First-principles data

When K2ZnO2 (Ibam) is calculated with DFT-PBE, the density is 3.32 g/cm³, the energy above competing phases is 23 meV/atom and the cohesive energy is 3.12 eV/atom. Experimentally, it has a density of 3.45 g/cm³ (single crystal, X-ray density).